PBEsol gives GeLa6P2Te3 [P-1, No. 2] a density of states within about 0.4 eV of the Fermi energy of 0.383 states/eV per atom. r2SCAN predicts that a neutral In vacancy in Sc4Ir2In [R-3m] (49-atom cell) has a density of states within about 0.4 eV of the Fermi energy of 0.613 states/eV per atom. BEEF-vdW predicts that MgNi4Ti [F-43m, No. 216] has a density of states within about 0.4 eV of the Fermi energy of 0.901 states/eV per atom. r2SCAN+D3(BJ)-ATM predicts that Bi2CaNbO8 [Cmmm, No. 65] has a density of states within about 0.4 eV of the Fermi energy of 0.154 states/eV per atom. PBEsol predicts that Ni substituting for Cu (Ni(Cu)) in Al3BaCu2 [P6/mmm, No. 191] (1 of 12 replaced) has a density of states within about 0.4 eV of the Fermi energy of 0.404 states/eV per atom. optB88-vdW predicts that Ni substituting for Pd (Ni(Pd)) in In5PdZr [P4/mmm, No. 123] (Ni doping level: 16.7%) has a density of states within about 0.4 eV of the Fermi energy of 0.501 states/eV per atom. r2SCAN+SOC predicts that a neutral vacant Au site (Va(Au)) (site 3 of 3) in Au4Ba2Ga3Sn [P-4m2, No. 115] (30-atom supercell) has a density of states within about 0.4 eV of the Fermi energy of 0.478 states/eV per atom. HISS predicts that BiLaY [P4/nmm, No. 129] has a density of states within about 0.4 eV of the Fermi energy of 0.632 states/eV per atom. r2SCAN+SOC predicts that Mo4Nb2TaW [P2/m, No. 10] has a density of states within about 0.4 eV of the Fermi energy of 0.550 states/eV per atom. vdW-DF predicts that a neutral Pt vacancy (next to 8 Pt and 4 W) in WPt6Ni [P4/mmm] (32-atom cell) has a density of states within about 0.4 eV of the Fermi energy of 1.084 states/eV per atom, a spin polarization around the Fermi energy of -9.29 % and a largest on-site spin moment of 0.263 μ_B. r2SCAN+D3(BJ) gives P substituting for Se (P(Se)) (site 2 of 6) in HfPt3Se6Te2 [P3m1, No. 156] (1 of 18 replaced) a density of states within about 0.4 eV of the Fermi energy of 0.273 states/eV per atom. BEEF-vdW gives AuMn2RhSb2 [P-4m2, No. 115] (remark: doubtful) a density of states within about 0.4 eV of the Fermi energy of 0.376 states/eV per atom. PBEsol predicts that a neutral Ga-on-Sc antisite (Ga(Sc)) in GaScY [P4/nmm, No. 129] (24-atom supercell) has a density of states within about 0.4 eV of the Fermi energy of 1.193 states/eV per atom. rev-vdW-DF2 gives a neutral Se-on-W antisite (Se(W)) (site 2 of 3) in NbSSe7W3 [Pm, No. 6] (24-atom supercell) a density of states within about 0.4 eV of the Fermi energy of 0.469 states/eV per atom. TM predicts that HfNiPtZn [F-43m, No. 216] has a density of states within about 0.4 eV of the Fermi energy of 0.596 states/eV per atom. HSE06 gives a neutral Pd-on-W antisite (Pd(W)) in Pd2W [Immm, No. 71] (27-atom supercell) a density of states within about 0.4 eV of the Fermi energy of 0.488 states/eV per atom. HISS predicts that Br substituting for Se (6-fold site) in Bi3Se4 [R-3m] (1 in 16) has a density of states within about 0.4 eV of the Fermi energy of 0.351 states/eV per atom. HISS predicts that a neutral vacant Hf site (Va(Hf)) in HfNbRh6 [P4/mmm, No. 123] (32-atom supercell) has a density of states within about 0.4 eV of the Fermi energy of 0.503 states/eV per atom. HSEsol gives NbNi2 [Fd-3m, No. 227] a density of states within about 0.4 eV of the Fermi energy of 1.117 states/eV per atom. PBEsol gives Pd substituting for Au (Pd(Au)) (site 4 of 4) in AgAu9Mn2 [P4/mmm, No. 123] (1 of 18 replaced) (remark: not the ground state) a density of states within about 0.4 eV of the Fermi energy of 0.474 states/eV per atom, a spin polarization around the Fermi energy of -39.57 %, a net spin magnetisation per cell of 18.13 μ_B and a largest on-site spin moment of 4.200 μ_B. r2SCAN gives a neutral vacant Ti site (Va(Ti)) (site 5 of 5) in C6NNb2Ti5 [P1, No. 1] (28-atom supercell) a density of states within about 0.4 eV of the Fermi energy of 0.224 states/eV per atom. rev-vdW-DF2 gives ordered W0.5Mo1.5CuAl5 [Cmmm, No. 65] a density of states within about 0.4 eV of the Fermi energy of 0.192 states/eV per atom. HSE12+SOC predicts that BNi2Pd [Cmcm, No. 63] (remark: doubtful: it relaxed to a cell whose proportions differ from the given one's by over 8%) has a density of states within about 0.4 eV of the Fermi energy of 0.305 states/eV per atom. rev-vdW-DF2 predicts that Pb substituting for In (Pb(In)) in FIn2La6N [Fm-3m, No. 225] (1 of 8 replaced) has a density of states within about 0.4 eV of the Fermi energy of 0.674 states/eV per atom.